Simulation summary

r²SCAN+SOC gives electrons in delafossite CuGaO2 in R-3m a thermoelectric power (TEP) at 300 K with doping of 1e+18 per cubic centimetre of -405 uV/K, a thermoelectric power (TEP) at 300 K with doping of 1e+19 per cubic centimetre of -214 uV/K and a thermoelectric power (TEP) at 300 K with doping of 1e+20 per cubic centimetre of -69 uV/K. r²SCAN+rVV10 predicts that BaSrAuBi in F-43m has a largest phonon frequency in the Brillouin zone of 130 cm-1, a maximum ωLO(Γ) of 115 cm-1, an average phonon frequency ⟨ω⟩ of 68 cm-1, a Debye temperature from the first moment of the phonon density of states of 130 K, a widest phononic band gap of 0 cm-1 and a ZPE of 12.6 meV/atom. HSE06+SOC gives half-Heusler ZrNiGe in F-43m an intrinsic S at 600 K of -177 uV/K and an intrinsic S at 900 K of -131 uV/K. r2SCAN predicts that MgZnSi2P4 in I-4 (at 300 K) has a κ_lat (a axis) of 19 W m⁻¹ K⁻¹, a b-axis lattice thermal conductivity of 19 W m⁻¹ K⁻¹ and a κL along c of 20 W m⁻¹ K⁻¹.